Nb(CH3O)4(HCHO) + H2 abstraction channel of the gas-phase H + Nb(CH3O)5 reaction by ωB97X-D3(BJ) => Hirshfeld charge of Nb in the first product 1.00 e, H–H bond distance (new bond, second product) 0.76 Å, Mayer bond index for the second product's new H-H bond 1.00
homogeneous gas reaction NbCl5 + SiCl3 → NbCl4 + SiCl4 (abstraction route) by ωB97X-D3(BJ) => Hirshfeld charge of Nb in the first product 0.67 e, r(Si–Cl) for the bond formed in the second product 2.02 Å, Mayer bond order between the newly bonded Si and Cl atoms in the second product 1.25, Hirshfeld (stockholder) charge on the second product's Si atom 0.34 e